Calculated properties

Formula & Theory & d(In-I) to the leaving ligand in the reactant [Å] & Total WMBO to the leaving ligand & Relaxed force constant of the bond that breaks [N/m] & Bader charge of the leaving ligand in the reactant [e] & Unrelaxed electronic dissociation energy [kJ mol⁻¹] \\
\hline
the gas-phase reaction InI2 → InI + I & PBE0-D3(BJ) & 2.712 & 1.08 & 114 & -0.41 & 136 \\